DFT results

a-InGaZnO4 at a low density of 4.75 g/cm³, In atom (bonded to 5 O at 2.08 to 2.16 Å), defect-free, quenched sample 4 | HSE06 on r²SCAN geometries (remark: such values missed their lab check, which had only other elements; a learned potential made the glass) | ¹¹⁵In quadrupole coupling C_Q (eQV_zz/h) 253 MHz